Simulation summary

According to r2SCAN+SOC, V2Cu [Fmmm] has a lowest optical phonon at the zone centre (negative if imaginary) of 128.4 cm⁻¹.
At the DFT-PBEsol level, nickel stannate [R$\bar{3}$, No. 148] shows a lowest optical phonon at the zone centre (negative if imaginary) of 139.3 cm⁻¹.